crystal & space group & case & functional & remark & result \\
\hline
Bi$_2$Te$_2$S & P2$_1$/m & - & r2SCAN + spin-orbit coupling & The undoped crystal's own electrons and holes change the coefficient by 10 μV/K or more up to 10¹⁹ per cm³ at 300 K, up to 10²⁰ at 600 K and up to 10²¹ at 900 K, and the second set's often at heavier doping and lower temperature too. Those values, of which some even have their sign reversed, hang on the gap, and on giving electrons and holes the same relaxation time. r2SCAN usually makes a gap too narrow. HSE06 gives these bands a gap of 0.18 eV & intrinsic Seebeck coefficient at 300 K with DOS scattering -197 μV K⁻¹; intrinsic Seebeck coefficient at 600 K with DOS scattering -125 μV K⁻¹; intrinsic Seebeck coefficient at 900 K with DOS scattering -116 μV K⁻¹ \\
SrCu$_2$GeS$_4$ & C2 & at T = 300 K & r²SCAN & - & median phonon mean free path for heat conduction 15 nm; thermal-conductivity-weighted median phonon group velocity 2.1 km s⁻¹; median lifetime of heat-carrying phonons 6.2 ps \\